1. a-InGaZnO4 (cooling rate 270 K/ps), In atom (neighbours O at 2.09, 2.12, 2.14, 2.25, 2.31 and 2.40 Å; nearest metal Zn at 2.99 Å; 2.75 Å from the defect) at interstitial H (charge 0; as H on metal; nearest metals Zn at 1.7 Å, Zn at 1.9 Å, In at 2.7 Å, Ga at 2.9 Å and Ga at 3.1 Å): LAK on r2SCAN geometries (remark: a learned potential made the glass; the structure isn't a minimum in HSE06; the isotropic part lacks core polarization; this form is never the stable one in HSE06) A_iso(¹¹⁵In) -65.7 MHz, principal value of A(¹¹⁵In) with the smallest magnitude -64.1 MHz, principal hyperfine parameter Aii of ¹¹⁵In (second largest in magnitude) -66.4 MHz, strongest principal hyperfine coupling to the indium-115 nucleus -66.6 MHz